## CaAu₁₀Cu₂ (P1̄), V_{Cu}⁰, 26-atom cell
HSE06 results
mean density of states in a window of roughly ±0.4 eV centred on EF: 0.234 states/eV per atom

## Ni5Al3 (Cmmm), As substituting for Al (next to 4 Al and 8 Ni), 1 in 12
HISS results
mean density of states in a window of roughly ±0.4 eV centred on EF: 0.328 states/eV per atom